{"formula": "the gas-phase reaction AlCl3 → AlCl2 + Cl", "xc": "optB88-vdW//PBE0-D3(BJ)", "remark": "not checked against measurements", "ΔrH(298 K) [kJ mol⁻¹]": 457.6}
{"formula": "homogeneous gas reaction in which PtCl2(CO)2 oxidatively adds N2H4 to afford Pt(NH2)2Cl2(CO)2", "xc": "ωB97M-V//ωB97X-D3(BJ)", "remark": "this method missed its lab check on transition metals' reaction enthalpies", "ΔrH(298 K) [kJ mol⁻¹]": 71.7, "ΔG_rxn (100 °C, 1 bar) [kJ mol⁻¹]": 133.7, "ΔG_rxn (200 °C, 1 bar) [kJ mol⁻¹]": 150.0, "ΔG_rxn (300 °C, 1 bar) [kJ mol⁻¹]": 165.9, "ΔG_rxn (400 °C, 1 bar) [kJ mol⁻¹]": 181.5}
{"formula": "gas-phase reaction Hf(CH3)2Cp2 + SiH3NHSiH3 → Hf(N(SiH3)2)(CH3)Cp2 + CH4", "case": "second reactant: a molecular model of an imide bridge; surface modeled: silicon nitride", "xc": "PW6B95-D3(BJ)//ωB97X-D3(BJ)", "remark": "not checked against measurements", "ΔrH(298 K) [kJ mol⁻¹]": -132.0}
{"formula": "the gas-phase reaction InH2(NiPr2) → InH3 + iPrN=CMe2", "xc": "ωB97M(2)//PBE0-D3(BJ)", "remark": "not checked against measurements", "ΔH_rxn at 298 K [kJ mol⁻¹]": 90.1}
{"formula": "the gas-phase reaction CH3CH2CH2CH2CH3 → CH3CH2CH2 + C2H5", "xc": "r2SCAN+rVV10//PBE0-D3(BJ)", "ΔrH(298 K) [kJ mol⁻¹]": 329.7}
{"formula": "homogeneous gas reaction in which PtCl2(CO) oxidatively adds SiH2Cl2 to afford Pt(SiH2Cl)Cl3(CO)", "xc": "PBE0-D3(BJ)//ωB97X-D3(BJ)", "remark": "the same calculation in ωB97M-V missed its lab check on transition metals' reaction enthalpies; a species has a lower, rearranged form", "ΔrH(298 K) [kJ mol⁻¹]": -28.0}
{"formula": "gas-phase reaction Al(C2H5)Br2 → Al(C2H5)Br + Br", "xc": "r2SCAN-D4//PBE0-D3(BJ)", "remark": "not checked against measurements", "ΔrH(298 K) [kJ mol⁻¹]": 417.1}
{"formula": "gas-phase ligand exchange between GeH4 and SiH3N(CH3)2 to form GeH3N(CH3)2 and SiH4", "xc": "PBE0-D3(BJ)//ωB97X-D3(BJ)", "remark": "not checked against measurements", "ΔrH(298 K) [kJ mol⁻¹]": 45.7}